{"formula": "AlMe2Cl on clean RuO2(110)", "case": "coverage 0.85 × 10¹⁴ cm⁻², molecular state", "xc": "r2SCAN+rVV10", "remark": "partly dissociated, with a bond stretched by over 18%; the slab's magnetism is unchecked; the slab's magnetism is probably much exaggerated; at best metastable, as a reacted form is lower in r2SCAN+rVV10", "net Bader charge of the adsorbate [e]": 0.64, "adsorbate-induced work function change [eV]": 0.13, "adsorbate magnetic moment, Hirshfeld spin analysis, magnitude [Bohr magnetons]": 0.05}
{"formula": "m-ZrO2 (110) slab in vacuum (P21/c, 4 cation layers)", "case": "zero adsorbate coverage", "xc": "one-shot HSE06 on r2SCAN+rVV10 orbitals and geometries", "remark": "not checked against measurements; the k-mesh can miss a band edge", "χ (bulk CBM, two-surface average) [eV]": 1.58}
{"formula": "N vacancy with added F near the interface of SiO2 on the polar faces of GaN", "case": "1.3 Å into the GaN from its (0001) gallium-face interface with SiO2 (interface 1)", "xc": "r²SCAN", "remark": "one site in one model; the defect moves or rebonds away from this site; includes a wider rearrangement of the stack; its rebonding leaves an atom further out short of a bond; its depth differs with its charge; not checked against measurements", "binding energy (positive if bound) relative to interstitial F 4.9 Å into the GaN (Fermi level at mid-gap of GaN) [eV]": 3.55}
{"formula": "a vacancy of S beside a vacancy of S across the layer in free-standing monolayer 1T-PtS2", "xc": "dielectric-dependent range-separated hybrid r2SCAN", "q at EF = E_VBM + Eg/2 [e]": 0.00, "highest thermodynamically stable charge state [e]": 1, "most negative stable charge state [e]": -1}
{"formula": "gas-phase dissociation AlCl2(NHtBu)⁻ → AlCl2 + NHtBu⁻", "xc": "ωB97M-V//ωB97X-D3(BJ)", "remark": "not checked against measurements", "fragmentation energy at 0 K [eV]": 4.21}
{"formula": "a-Al2O3 with a surface OH coverage of 7.2 per nm²", "case": "reaction [C6H6N]* + W(CO)6 → [C6H6N]W(CO)5* + CO at a full inhibitor layer of aniline (bound by aniline + OH* → C6H6N* + H2O; 4.5 per nm²), less one molecule per cell,, A = 1.11 nm², P = 10 Pa", "xc": "transition-state theory on optB88-vdW//r2SCAN+rVV10", "remark": "not checked against measurements; one patch of a glass that a learned potential made; the slab has a lower form; with estimated vibrations", "Arrhenius activation energy for reaction from the adsorbed state (250 °C) [eV]": 1.82, "lg(k/s⁻¹) for the reaction starting from the adsorbed state, 250 °C": -5.4, "log10 of the reverse rate constant in s⁻¹ at 250 °C": 5.3, "log10 of the reaction probability at 250 °C": -16.9}
{"formula": "gas-phase reaction AlH2(N(CH3)2) → AlH(N(CH3)2) + H", "xc": "a collision-limit estimate on ωB97M(2)//PBE0-D3(BJ) with Lindemann falloff", "remark": "not checked against measurements", "log10 of the upper limit to the rate constant in s⁻¹ at 300 °C in 100 Pa of N2": -15.9}
{"formula": "pristine Al(111)", "case": "Cl atom (in Cl3Si; bonded to Si, and to Al of the surface) of reacted SiCl4 (split into Cl3Si (on Al) and Cl (on Al)), adsorbate coverage of 0.91 per nm²", "xc": "r2SCAN ΔSCF on r2SCAN+rVV10 geometries", "remark": "not checked against measurements; other products may be lower", "Cl 2p3/2 binding energy shift relative to Cl bonded to Si in gas-phase SiCl4 (work function of the adsorbate-free surface added) [eV]": -3.24, "initial-state contribution to the Cl 2p3/2 core-level shift relative to Cl bonded to Si in gas-phase SiCl4, with the work function of the adsorbate-free surface added [eV]": -0.47, "final-state effect on the Cl 2p3/2 core-electron binding energy shift from Cl bonded to Si in gaseous SiCl4, with energy scales aligned by adding the adsorbate-free surface's work function [eV]": -2.77}